First-principles data

crystal; symmetry; system; theory; remark; result
PbSn₃TeSe₃; Amm2; -; r²SCAN; doubtful: the cells may differ in a second way, such as a distortion that only some of them made, so their differences needn't come from the stated change; mean nearest-neighbour (NN) spacing 2.931 Å
rock-salt MgSe; Fm3̄m; under +1.8% shear between [110] and [001]; r²SCAN; -; "mean nearest-neighbour (NN) spacing 2.732 Å; shortest center-to-vertex distance in the Mg coordination polyhedron 2.732 Å; distance from Mg to its farthest first-shell neighbor 2.732 Å"
Ba₂CuO₂F; R3̄m; +2% equibiaxial strain in (0001), other strain components zero; r²SCAN; -; "mean nearest-neighbour (NN) spacing 2.259 Å; shortest center-to-vertex distance in the Cu coordination polyhedron 1.795 Å; distance from Cu to its farthest first-shell neighbor 1.795 Å"
barium copper arsenide (BaCuAs₂); R3̄m; constrained to the BaRhAs₂ lattice; r²SCAN; -; "mean nearest-neighbour (NN) spacing 2.735 Å; Cu-site bond length averaged over the 6 nearest neighbours 2.548 Å"
gamma-Ge3N4; Fd-3m; +3% uniaxial strain along [111], other dimensions held; r²SCAN; -; "mean nearest-neighbour (NN) spacing 1.940 Å; shortest center-to-vertex distance in the Ge coordination polyhedron 1.905 Å; distance from Ge to its farthest first-shell neighbor 2.010 Å"
Pt2ZrS4Te2; P3m1; on the lattice of Hf2ZrS4Te2; rVV10; -; "mean nearest-neighbour (NN) spacing 2.580 Å; mean first-shell distance at the Pt site 2.490 Å"
PtPdIn; C2/m; +3.6% shear strain between [010] and [001]; r²SCAN; -; "mean nearest-neighbour (NN) spacing 2.745 Å; shortest center-to-vertex distance in the Pd coordination polyhedron 2.723 Å; distance from Pd to its farthest first-shell neighbor 3.086 Å"
indium gallium aluminum arsenide (In₃Ga₃AlAs₇); R3m; constrained to the In₃Ga₃AlP₇ lattice; r²SCAN; -; "mean nearest-neighbour (NN) spacing 2.406 Å; As-site bond length averaged over the 4 nearest neighbours 2.451 Å"
Mg₃ZnSi₂O₈; R3̄m; constrained to the Mg₃ZnGe₂O₈ lattice; r²SCAN; -; "mean nearest-neighbour (NN) spacing 1.811 Å; Si-site bond length averaged over the 4 nearest neighbours 1.685 Å"
calcium aluminum nitride (Ca₂AlN₄); I4/mmm; constrained to the Ca₂AlO₄ lattice; r²SCAN; -; "mean nearest-neighbour (NN) spacing 1.992 Å; mean first-shell distance at the N site 1.866 Å"
NiZrO3; R-3; +1.5% biaxial strain in the (10-10) plane, other dimensions held; HSE06; -; "mean nearest-neighbour (NN) spacing 2.050 Å; shortest center-to-vertex distance in the O coordination polyhedron 2.027 Å; distance from O to its farthest first-shell neighbor 2.212 Å"
calcium cadmium fluoride (CaCdF₄); I4₁/amd; constrained to the CaZnF₄ lattice; r²SCAN; -; "mean nearest-neighbour (NN) spacing 2.310 Å; Cd-site bond length averaged over the 4 nearest neighbours 2.309 Å"
Ba₂Ag₂S₂Se; C2/m; +3% equibiaxial strain in (001), other strain components zero; HSE06; -; "mean nearest-neighbour (NN) spacing 2.773 Å; shortest center-to-vertex distance in the Ba coordination polyhedron 3.155 Å; distance from Ba to its farthest first-shell neighbor 3.667 Å"
chalcopyrite AgGaSe2; I-42d; +2.4% uniaxial strain along [110], other dimensions held; HSE06; -; "mean nearest-neighbour (NN) spacing 2.498 Å; shortest center-to-vertex distance in the Se coordination polyhedron 2.437 Å; distance from Se to its farthest first-shell neighbor 2.709 Å"
monoclinic Ga₂S₃; Cc; at 8 GPa; r²SCAN; doubtful: two programs disagree under PBEsol; "mean nearest-neighbour (NN) spacing 2.209 Å; shortest center-to-vertex distance in the Ga coordination polyhedron 2.171 Å; distance from Ga to its farthest first-shell neighbor 2.286 Å"
Hg2SeTe; Pmn21; on the lattice of Cd2SeTe; r²SCAN; -; "mean nearest-neighbour (NN) spacing 2.703 Å; Hg-site bond length averaged over the 4 nearest neighbours 2.750 Å"
Ga2SeTe2; Cc; -1.5% biaxial strain in the (010) plane, other dimensions held; r²SCAN; -; "mean nearest-neighbour (NN) spacing 2.466 Å; shortest center-to-vertex distance in the Ga coordination polyhedron 2.350 Å; distance from Ga to its farthest first-shell neighbor 2.679 Å"
zinc hafnium oxide (ZnHfO₃); R3c; uniaxial ε_[11̄00] = +1.5%, ε⊥ = 0; r²SCAN; -; "mean nearest-neighbour (NN) spacing 2.005 Å; shortest center-to-vertex distance in the Zn coordination polyhedron 1.988 Å; distance from Zn to its farthest first-shell neighbor 1.999 Å"
Ba3Ag2Cd2As4; P-3m1; on the lattice of Ba3Au2Cd2As4; PBEsol; -; "mean nearest-neighbour (NN) spacing 2.848 Å; Ag-site bond length averaged over the 3 nearest neighbours 2.606 Å"
ordered Mg₀.₇₅Zn₀.₂₅Te; P4̄3m; +4.5% equibiaxial strain in (111), other strain components zero; r²SCAN; -; "mean nearest-neighbour (NN) spacing 2.783 Å; shortest center-to-vertex distance in the Te coordination polyhedron 2.715 Å; distance from Te to its farthest first-shell neighbor 2.891 Å"
Ni-Al compound NiAl₂; Pnnm; constrained to the NiSi₂ lattice; r²SCAN; -; "mean nearest-neighbour (NN) spacing 2.232 Å; Al-site bond length averaged over the 6 nearest neighbours 2.467 Å"
cesium sodium yttrium bromide (Cs₂NaYBr₆); Fm3̄m; constrained to the Cs₂NaYCl₆ lattice; r²SCAN; -; "mean nearest-neighbour (NN) spacing 2.897 Å; Br-site bond length averaged over the 2 nearest neighbours 2.684 Å"
Zr-Ru compound Zr₅Ru₃; P4/mmm; uniaxial ε_[110] = -2.25%, ε⊥ = 0; r²SCAN; -; "mean nearest-neighbour (NN) spacing 2.785 Å; shortest center-to-vertex distance in the Zr coordination polyhedron 2.783 Å; distance from Zr to its farthest first-shell neighbor 3.684 Å"
Sr-Ag-Pt-Sn compound SrAgPt₂Sn; I4̄m2; constrained to the SrMgPt₂Sn lattice; r²SCAN; -; "mean nearest-neighbour (NN) spacing 2.786 Å; Ag-site bond length averaged over the 4 nearest neighbours 2.727 Å"
rubidium lanthanum lead fluoride (RbLaPbF₆); P3; constrained to the CsLaPbF₆ lattice; r²SCAN; -; "mean nearest-neighbour (NN) spacing 2.487 Å; Rb-site bond length averaged over the 9 nearest neighbours 2.960 Å"
MgTaAu2; P4/mmm; on the lattice of MgTaIr2; r²SCAN; -; "mean nearest-neighbour (NN) spacing 2.708 Å; Au-site bond length averaged over the 12 nearest neighbours 2.828 Å"
InPO4; I41/amd; on the lattice of LuPO4; r²SCAN; -; "mean nearest-neighbour (NN) spacing 1.670 Å; In-site bond length averaged over the 8 nearest neighbours 2.288 Å"
Ca-Ag-La compound CaAg₂La; Fm3̄m; constrained to the CaMg₂La lattice; PBEsol; -; "mean nearest-neighbour (NN) spacing 3.394 Å; Ag-site bond length averaged over the 8 nearest neighbours 3.394 Å"
barium zinc silicide (BaZn₃Si); R3m; constrained to the BaAu₃Si lattice; r²SCAN; -; "mean nearest-neighbour (NN) spacing 2.682 Å; Zn-site bond length averaged over the 4 nearest neighbours 2.592 Å"
Ti-Ir-Ag compound Ti₂IrAg; P4/mmm; constrained to the Sc₂IrAg lattice; r²SCAN; -; "mean nearest-neighbour (NN) spacing 2.857 Å; Ti-site bond length averaged over the 8 nearest neighbours 2.857 Å"
rhombohedral Sb; R3̄m; under +1.12% shear between [11̄00] and [0001]; r²SCAN; -; "mean nearest-neighbour (NN) spacing 2.917 Å; shortest center-to-vertex distance in the Sb coordination polyhedron 2.917 Å; distance from Sb to its farthest first-shell neighbor 2.923 Å"
ScSF; P4/nmm; on the lattice of YSF; r²SCAN; -; "mean nearest-neighbour (NN) spacing 2.562 Å; Sc-site bond length averaged over the 4 nearest neighbours 2.433 Å"